When a (0001) slab of hexagonal Pd-Au-Cd compound Pd6AuCd (P-6m2) is calculated with DFT (r2SCAN), the E_surf is 1.30 J/m^2. We ran DFT (r2SCAN) on a (1 5 0) slab of orthorhombic NbMoB (niobium molybdenum boride) (Cmcm) and found that its E_surf is 3.16 J/m^2. We ran DFT (r2SCAN) on a (1 0 1) slab of D022 VAl3 (I4/mmm) and found that its E_surf is 2.03 J/m^2. We ran DFT (r2SCAN) on a (1 0 1) slab of tetragonal W4CoSi (tungsten cobalt silicide) (I422) and found that its E_surf is 3.18 J/m^2. We ran DFT (r2SCAN) on a (10-10) slab of hexagonal PdB (palladium boride) (P6_3/mmc) and found that its E_surf is 1.34 J/m^2. We ran r²SCAN+D4 on a (0 0 1) slab of α-ZrNI and found that its E_surf is 0.09 J/m^2. We ran DFT (r2SCAN) on a (1 1 0) slab of tetragonal LaNi2B2C (I4/mmm) (no spin) and found that its E_surf is 1.56 J/m^2. We ran DFT (r2SCAN) on a (1 1 0) slab of tetragonal ScNbC2 (scandium niobium carbide) (P4/mmm) and found that its E_surf is 1.49 J/m^2. When a (0 1 0) slab of orthorhombic Pd3B (palladium boride) (Pnma) is calculated with DFT (r2SCAN), the E_surf is 1.57 J/m^2. When a (1 1 0) slab of cubic Sc-Os-Rh compound Sc2OsRh (Fm-3m) is calculated with DFT (r2SCAN), the E_surf is 2.13 J/m^2. When the (110) surface of HfNbOs2 (Fm-3m) is calculated with DFT (r2SCAN), the E_surf is 2.04 J/m^2. We ran DFT (r2SCAN) on a (1 1 1) slab of cubic Sc-Ni compound ScNi (Pm-3m) (no spin) and found that its E_surf is 1.66 J/m^2. When a (01-13) slab of trigonal Nd2TeS2 (P-3m1) is calculated with DFT (r2SCAN), the E_surf is 0.60 J/m^2. When a (0 0 1) slab of D022 TiAl3 is calculated with DFT (r2SCAN), the E_surf is 1.95 J/m^2. We ran DFT (r2SCAN) on the (103) surface of Ca2TiO4 (P21/c) and found that its E_surf is 0.85 J/m^2. When the (210) surface of CuBe (Pm-3m) is calculated with DFT-PBE, the E_surf is 1.97 J/m^2. We ran DFT (r2SCAN) on a (0 1 0) slab of orthorhombic Zr-Rh compound ZrRh (Cmcm) and found that its E_surf is 1.56 J/m^2. We ran DFT (r2SCAN) on a (0 1 0) slab of orthorhombic Hf-Ti-Ni-Os compound Hf2Ti3Ni2Os3 (Cmcm) (no spin) and found that its E_surf is 1.82 J/m^2. We ran DFT (r2SCAN) on a (1 1 1) slab of cubic V-W compound VW3 (Fm-3m) and found that its E_surf is 3.77 J/m^2. We ran DFT (r2SCAN) on the (0001) surface of Re5Os3Pd4 (R3m) and found that its E_surf is 1.37 J/m^2. We ran DFT (r2SCAN) on a (0001) slab of hexagonal Au-Cd compound Au7Cd (P-6m2) and found that its E_surf is 0.83 J/m^2. We ran DFT (r2SCAN) on a (0 0 1) slab of tetragonal Zr-Cd compound Zr3Cd (P4/mmm) and found that its E_surf is 1.35 J/m^2. When the (11-20) surface of LuMgTl (P-62m) is calculated with DFT (r2SCAN), the E_surf is 1.12 J/m^2. When the (101) surface of ScPd2Si2 (I4/mmm) is calculated with DFT (r2SCAN), the E_surf is 1.58 J/m^2.